Calculated properties

## Ag₂LaO₄ in I4₁/a, no. 88
MS0 results
electronic density of states near the Fermi level (within about 0.4 eV): 0.439 states/eV per atom

## Fe₄GaTi₅ in P4/mmm, no. 123
DFT-LDA results
electronic density of states near the Fermi level (within about 0.4 eV): 0.724 states/eV per atom

## In₅La₉Ru₄ in I4/mmm, no. 139
GGA-PBEsol results
electronic density of states near the Fermi level (within about 0.4 eV): 0.793 states/eV per atom

## HfN₂W₃ in P4mm, no. 99, carbon replacing nitrogen (next to 4 Hf and 2 W), 1 out of 8
HSE06 hybrid DFT results
electronic density of states near the Fermi level (within about 0.4 eV): 0.239 states/eV per atom

## Nb₄Sn₃ in I4/mmm, no. 139, neutral niobium vacancy (10-fold site), 35 atoms/cell
EV93 results
electronic density of states near the Fermi level (within about 0.4 eV): 0.594 states/eV per atom

## NbRu₆Ta₂Ti₃ in I4mm, no. 107
HSE06 hybrid DFT results
electronic density of states near the Fermi level (within about 0.4 eV): 0.686 states/eV per atom

## La₆RhSn₂ in P31m, no. 157, neutral interstitial hydrogen, 27 atoms/cell
r2SCAN meta-GGA results
electronic density of states near the Fermi level (within about 0.4 eV): 0.969 states/eV per atom

## Zr2Ti3CrN6 in Amm2
GGA-PBEsol results
electronic density of states near the Fermi level (within about 0.4 eV): 0.392 states/eV per atom
spin polarization near the Fermi level: 0.88 %
largest atomic spin magnetic moment: 2.125 μ_B

## MnFe2Si in Fm-3m, Na substituting for Si, 1 in 8
r2SCAN meta-GGA results
electronic density of states near the Fermi level (within about 0.4 eV): 1.082 states/eV per atom
spin polarization near the Fermi level: -2.46 %
total spin magnetic moment of the cell: 41.19 μ_B
largest atomic spin magnetic moment: 2.343 μ_B

## YNiZn11 in P-1
HSE06 hybrid DFT results
electronic density of states near the Fermi level (within about 0.4 eV): 0.296 states/eV per atom

## Se₁₀Sn₃Ti₂ in P1̄, no. 2, tellurium replacing selenium (site 2 of 5), 1 out of 20
HSE06+D3(BJ) results
electronic density of states near the Fermi level (within about 0.4 eV): 0.192 states/eV per atom

## Ta3MoVSe10 in R3m, neutral Se vacancy (site 2 of 10), 45-atom cell
r2SCAN+rVV10 results
electronic density of states near the Fermi level (within about 0.4 eV): 0.318 states/eV per atom
largest atomic spin magnetic moment: 1.753 μ_B